DFT results

With r²SCAN, we obtain for RuCuAl₄ (P4/nmm) (-2% equibiaxial strain in (001)) a DOS near EF (about ±0.4 eV) of 0.396 states/eV per atom and a mean in-plane normal stress in the tension-positive convention of -2.725 GPa.